Simulation summary

| Compound | Symmetry | Theory | Remark | Heat of formation [eV per atom] |
|---|---|---|---|---|
| Ge2Bi2S2Te3 | R3m, No. 160 | OFR2 | doubtful: it includes the strain energy of another functional's geometry | -0.16 |